{"formula": "VO2F", "sg": "Cmm2", "xc": "r²SCAN+U", "total (electronic + ionic) dielectric constant": 64.2}
{"formula": "ilmenite AgSbO3", "sg": "R-3", "xc": "r²SCAN", "total (electronic + ionic) dielectric constant": 10.4}
{"formula": "LiScTi2O6", "sg": "R-3", "xc": "PBE0", "total (electronic + ionic) dielectric constant": 24.4}
{"formula": "LiCu2GaTi2O8", "sg": "Imm2", "xc": "r²SCAN+U, with HSE06's ε∞", "total (electronic + ionic) dielectric constant": 23.6}
{"formula": "SrRu2O6", "sg": "P-31m", "xc": "r²SCAN, with HSE06's ε∞", "total (electronic + ionic) dielectric constant": 18.2}
{"formula": "GeSiB2As4O13", "sg": "P1", "xc": "HSE06", "total (electronic + ionic) dielectric constant": 3.9}
{"formula": "NaBiNb4O4F16", "sg": "C2", "xc": "r²SCANh", "total (electronic + ionic) dielectric constant": 16.3}
{"formula": "MoB2O6", "sg": "C2", "xc": "HSE06", "total (electronic + ionic) dielectric constant": 3.6}